Computed values

Crystal  Symmetry  System  Method  Remark  Result
La2YCu  P4mm  -  DFT (r2SCAN)  -  quadrupole asymmetry parameter for yttrium 0.00
LaInOSe2  Aem2  Va_La^{0}, under lanthanum-rich conditions  DFT (r2SCAN)  -  defect formation energy (no ionic relaxation) 13.67 eV
VPdPtAu  P4mm  -  DFT (r2SCAN)  -  quadrupole asymmetry parameter for vanadium 0.18
TlAuThTe3  Cmcm  recoil-free γ-ray resonance absorption by gold-197  r2SCAN+rVV10  -  quadrupole splitting ΔEQ of Au -0.45 mm/s; EFG tensor eigenvalue Vzz for Au -4.22 ×10²¹ V/m²; quadrupole asymmetry parameter for gold 0.22
Sb2O3  Pccn  Cu_i, in the growth environment that most promotes this defect  r2SCAN with HSE06 band edges  -  formation energy E_f of the defect with charge +1 for a Fermi level at the top of the valence band -0.26 eV
RbAu3Se2  P-3m1  -  r2SCAN+rVV10  -  absolute value of the nuclear quadrupole coupling constant of gold 499 MHz; max. NQR freq. (Au) 250 MHz
rhombohedral LaAlO3  -  Va_Al-H_i pair  DFT (r2SCAN)  a level of v_Al–H_i may be missing  metastable trap level Et − Ev (−1/−2) 0.25 eV
Y2IrSn6  Cmmm  -  DFT (r2SCAN)  -  EFG tensor eigenvalue Vzz for Ir -3.97 ×10²¹ V/m²; quadrupole asymmetry parameter for iridium 0.28; absolute value of the nuclear quadrupole coupling constant of iridium 78.4 MHz; max. NQR freq. (Ir) 39.7 MHz
Sc8Ru2Au  Imm2  -  DFT (r2SCAN)  -  absolute value of the nuclear quadrupole coupling constant of gold 145 MHz; max. NQR freq. (Au) 72.8 MHz
amorphous Zr55Ti38Hf7 alloy  -  -  DFT (r2SCAN)  a learned potential made the glass; the density missed its lab check  mean coordination by solid-angle shells 12.044; mean bond length by solid-angle shells 3.082 Å
KAuNpS3  Cmcm  197Au Mössbauer spectrum  r2SCAN+rVV10  -  quadrupole splitting ΔEQ of Au -2.14 mm/s; EFG tensor eigenvalue Vzz for Au -20.0 ×10²¹ V/m²; quadrupole asymmetry parameter for gold 0.26
MgMnV4O12  C2  -  r2SCAN+SOC  -  anisotropy field Ba 0.35 T; magnetic hardness parameter 0.85
Cu2HfSe3  C2/m  Gd_Cu, 4i position, fractional coordinates 0.29, 0, 0.56  r2SCAN with HSE06 band edges  4f levels left out  trap level Et − Ev (+2/+1) 1.04 eV
Y2MoO6  C2/c  electrons  r2SCAN+SOC  The electrons are so heavy that they may hop rather than move in bands, which the calculation assumes  maximum S²σ/τ at 600 K 5.6 ×10¹⁰ W/(m K² s); maximum S²σ/τ at 900 K 5.6 ×10¹⁰ W/(m K² s)
Sc3RuAu2  P4/mmm  -  DFT (r2SCAN)  -  EFG tensor eigenvalue Vzz for Au -7.95 ×10²¹ V/m²; quadrupole asymmetry parameter for gold 0.00
Sc4Pt3  R-3  -  DFT (r2SCAN)  -  EFG tensor eigenvalue Vzz for Pt -12.1 ×10²¹ V/m²; quadrupole asymmetry parameter for platinum 0.62